Calculated properties

- amorphous Ga-Zn oxide (Ga:Zn = 5:1), O atom (bonded to 3 Ga; 3.87 Å from the defect) at an O vacancy (charge +2; the missing O was bonded to 4 Ga; nearest metals Ga at 2.0 Å, Ga at 2.1 Å, Ga at 2.3 Å, Ga at 2.4 Å and Ga at 3.6 Å): HSE06 on r²SCAN geometries (remark: such values missed their lab check; a learned potential made the glass) electric quadrupole coupling constant C_Q of the O-17 nucleus 5.98 MHz
- Hf interstitial in a-Ta50N32O18, largest-void insertion with ionic relaxation, mean of the per-site values: PBEsol on r²SCAN geometries (remark: not checked against measurements; a learned potential made the glass) solution energy referenced to bulk Hf -1.47 eV
- bare Cu(110), ordered monolayer of the phosphonic acid C4H11O3P (R-PO(OH)2 → RPO3H* + ½ H2, R = butyl), 4.46 molecules per nm², 2 per cell: r²SCAN+rVV10 on rev-vdW-DF2 geometries (remark: not checked against measurements) substrate workfunction (WF) before SAM deposition 4.55 eV
- shorted PbTiO3-based FeCAP (P4mm phase, (001) orientation) with Pt(001) electrodes, 17 cation planes thick, ending in PbO, fcc Pt strained to fit the film, abrupt single-domain model, with Ba in place of all the outermost cations at its top interface, polarized away from the top interface, at the interface that the polarization points away from: r²SCAN+rVV10 (remark: not checked against measurements) surface density of contacts between the film's O and the electrode's Pt 6.6 per nm², shortest O(film)–Pt(electrode) distance 1.97 Å, avg. contact length, film O to electrode Pt 1.97 Å, surface density of contacts between the film's Ba and the electrode's Pt 33.2 per nm², shortest Ba(film)–Pt(electrode) distance 3.10 Å, avg. contact length, film Ba to electrode Pt 3.71 Å